First-principles data

Formula	Case	Functional	Remark	⟨ICOHP⟩ of intact Si–Ni back bonds, before modification, surface Si sites taking up 3 added N [eV]	Final-state average ICOHP of the unbroken back bonds to Ni of surface Si atoms having 3 added N neighbours [eV]
(010) face of orthorhombic NiSi (Pnma, b shortest), initially bare, with nitrogen adsorbed at an areal density of 14.2 atoms nm⁻²	1.13 nm² surface cell	r2SCAN+rVV10	a rebuilt layer, which a real surface needn't reach; from a provisional projection; the starting surface has a lower form	-1.94	-1.63